Calculated properties

Compound; Space group; Case; Method; Result
AgAlS2; P3m1; +1% biaxial strain in the (10-10) plane, other dimensions held; r²SCAN+D3(BJ); "strain-induced change in total energy 2.443 meV/atom; average in-plane stress (tensile positive) 2.109 GPa"
rhombohedral magnesium yttrium hafnium oxide (MgY2HfO6); R-3, no. 148; -; MACE-MPA-0 (machine-learned potential); "elastic stiffness coefficient c44 44.92 GPa; Poisson's ratio (Voigt–Reuss–Hill average) 0.240; speed of sound (longitudinal, polycrystalline) 5.488 km s⁻¹; polycrystalline transverse sound velocity 3.208 km s⁻¹; θD^el 451.5 K"
trigonal magnesium zinc telluride (MgZn5Te6); P3m1, no. 156; -; r²SCAN0; calculated Eg 3.25 eV
hexagonal Zn3STe2; P6_3mc, no. 186; -; PBEsol; mean atomic volume 24.9 Å³ per atom